Calculated properties

Bi3 Cu1 O6 (space group P2/m) by LDA (remark: doubtful) => orientationally averaged effective hole mass (harmonic average) 2.324 m_0
ordered MgSn0.5Ge0.5O3 (space group R3) by BLYP => orientationally averaged effective hole mass (harmonic average) 2.034 m_0, G_VRH 73.59 GPa, E_Hill 186.3 GPa, frequency of the highest optical mode at Γ in the computed cell 606.8 cm⁻¹, ΔE_mix vs. R-3 MgGeO3 and R-3 MgSnO3 10.86 meV atom⁻¹, Poisson's ratio (Hill) 0.266
Be1 Cs2 P2 Rb2 (space group R-3m) by HSE06 => orientationally averaged effective hole mass (harmonic average) 1.437 m_0, G_VRH 6.03 GPa, E_Hill 16.00 GPa, elastic tensor component C11 25.98 GPa, elastic tensor component C12 11.21 GPa, elastic tensor component C13 7.67 GPa
Ga2 N5 Sc2 Y1 (space group R-3m) by r2SCAN+D3(BJ) => orientationally averaged effective hole mass (harmonic average) 0.683 m_0
NaYSSe (space group R3m) by PBEsol => orientationally averaged effective hole mass (harmonic average) 0.498 m_0, G_VRH 28.96 GPa, E_Hill 71.50 GPa, elastic tensor component C11 100.8 GPa, elastic tensor component C12 26.70 GPa
Zn2SnS4 (space group I-4) by PBEsol => orientationally averaged effective hole mass (harmonic average) 0.386 m_0, G_VRH 24.97 GPa, E_Hill 62.54 GPa, elastic tensor component C11 62.37 GPa, elastic tensor component C12 37.11 GPa
ordered In0.6Ga0.2Al0.2As (space group R3m) by r2SCAN => orientationally averaged effective hole mass (harmonic average) 0.085 m_0
GaAl4PN4 (space group P1) by r2SCAN (remark: doubtful) => orientationally averaged effective hole mass (harmonic average) 1.242 m_0
ordered Cd0.4Hg0.2Mg0.4S (space group R3m) by GAM => orientationally averaged effective hole mass (harmonic average) 0.540 m_0
Hg1 Li2 O4 Pb1 (space group I-42m) by r2SCAN (remark: doubtful: it relaxed to a cell whose proportions differ from the given one's by over 8%) => orientationally averaged effective hole mass (harmonic average) 3.953 m_0
Pb2CdS2Se (space group P-3m1) by GLLB-SC => orientationally averaged effective hole mass (harmonic average) 0.525 m_0
Rb2CaThSe4 (space group P2/m) by TASK => orientationally averaged effective hole mass (harmonic average) 1.332 m_0